We ran ωB97X-D3(BJ) on the encounter complex of TaF₅ and SiHCl preceding the gas-phase insertion that yields Ta(SiHClF)F₄ (in the singlet electronic state) and found that its interatomic distance R(Ta-F) for the bond cleaved during the reaction is 2.09 Å, its Mayer bond order for the tantalum–fluorine bond that undergoes cleavage in the reaction is 0.45, its r(Ta–Si) for the bond made in the reaction is 3.30 Å, its MBO of the Ta–Si bond that forms in the reaction is 0.02, its r(Si–F) for the bond made in the reaction is 1.84 Å and its MBO of the Si–F bond that forms in the reaction is 0.56.